Simulation summary

Ti (#194), Ag_Ti at the unstable stacking fault along the 1/3[-12-10] slip path on (10-10) by r2SCAN (remark: this method probably overstates the magnetism) → distance between silver and its closest atom, for Ag on the site nearest the fault plane 2.67 Å, d_NN(Ag) far from the fault 2.875 Å
ZnS (#216), Ag_i at the S-terminated core of the 30° Shockley partial, Burgers vector 1/6⟨112⟩, line along ⟨110⟩, glide plane (111), core structure: glide set, unreconstructed, one defect per 15.2 Å of line by r2SCAN → nearest-neighbor distance of Ag in bulk, q = +1 2.56 Å, net charge on the silver atom from Löwdin population analysis, for the bulk defect with total charge +1 0.56 e